{"compound": "GeSSe", "space_group": "P3m1, #156", "system": "ultrathin sheet, 3-layer-thick film", "method": "DFT-r2SCAN", "remark": "doubtful: the smearing may have much effect on the result", "electron affinity [eV]": 6.2}
{"compound": "AgTlTe", "space_group": "Pnma, #62", "system": "(010) surface plane, 9.9 Å slab", "method": "DFT-PBE", "electron affinity [eV]": 3.5}